formula, symmetry, functional, result
Ba4CoTaO8, Cmmm, r2SCAN+U, "sizes of spin moments (with spin-orbit coupling, Co) 2.96 μB"
Heusler Pd2MnSb, -, r2SCAN, "sizes of spin moments (with spin-orbit coupling, Mn) 4.26 μB; net spin moment (with spin-orbit coupling) 4.48 μB per formula unit"